Calculated properties

| formula | functional | specific resistance [fΩ m²] |
|---|---|---|
| (10-13) grain boundary in Ru with a vacancy at the loose site in a 2-fold supercell | r2SCAN (on a learned potential's structure) | 0.4759 |